At the MACE-MPA-0+D3(BJ) (machine-learned potential) level, Ca1 O4 Zn3 [#115] shows an elastic tensor component C44 of 20.77 GPa, a Poisson's ratio from the Hill-averaged bulk and shear moduli of 0.406, a vL (polycrystal) of 5.399 km s⁻¹, a transverse sound velocity vt of the polycrystalline aggregate of 2.144 km s⁻¹ and a Debye temperature (elastic) of 304.8 K.
According to r²SCAN+D3(BJ), Zr3S3SeTe2 [Cm] has a theoretical direct gap Eg,dir of 0.651 eV.